NV⁻ center in 3C-SiC with Sn at a side site and Ge at a back site under (+2, +2, 0)% strain by PBE (216 sites) → fine-structure parameter D 891.3 MHz, ZFS parameter E 16.4 MHz, A_iso(¹³C, C1) 85.5 MHz, anisotropic component b of the hyperfine interaction with ¹³C at C1 20.3 MHz